Q: What does r2SCAN-L give for Sr2P2S6 (P2_1/c) (element: P)?
A: The average absolute chemical shielding of phosphorus-31 is 189 ppm and the spread of ³¹P isotropic shieldings across sites is 0 ppm.